DFT results

SrGeO3 [Pm-3m, cubic] | DD-r2SCANH with spin-orbit coupling | excess of the least direct gap over the band gap by DD-r2SCANH: 0.69 eV
V3GaN [Cmcm, orthorhombic] | r²SCAN | theoretical band gap: 0.00 eV
KCu4AsSe [R3m] | LDA | net magnetic moment: 0.00 μB per atom
NiRuP [Pnma, orthorhombic] | r²SCAN | largest atomic moment: 0.10 μB | magnetisation: 0.05 T | size of the spin polarisation at Fermi level: 24 % | lead of parallel spins over the best other order: 0.0 meV per magnetic atom
Na2TiIrO6 [P21/c] | r²SCAN | largest atomic moment: 0.89 μB | magnetisation: 0.00 T | size of the spin polarisation at Fermi level: 0.0 % | lead of parallel spins over the best other order: -130.6 meV per magnetic atom
PbFCl-type SrBrF | rev-vdW-DF2 | theoretical band gap: 5.12 eV
V2MoO8 [Cm] | r²SCAN | theoretical band gap: 1.39 eV
MnVO4 [P21/c] | r²SCAN | net magnetic moment: 0.67 μB per atom